Computed values

Crystal & Space group & System & Method & Result \\
\hline
thortveitite-type In2Ge2O7 & C2/m & (110) surface, 16.0 Å film & DFT (PBEsol) & ionization potential 7.2 eV \\
Ir2AlSi2 & P-3m1 & (10-10) surface, 7.1 Å film & DFT (PBEsol) & mean distance to the nearest neighbour 2.374 Å; distance between the film's outermost nuclei 5.678 Å; shortest distance between two atoms 2.354 Å \\